{"formula": "Sr3PtHf2O9", "sg": "P21/c", "xc": "HSE", "theoretical minimum direct band gap [eV]": 4.27, "ρ [g/cm3]": 8.09, "decomposition energy (negative if stable) [meV atom⁻¹]": -1}
{"formula": "SrTeO₄", "sg": "Pbcn", "xc": "HSE", "theoretical minimum direct band gap [eV]": 4.39, "bandgap calculated with spin–orbit coupling (SOC) [eV]": 4.38}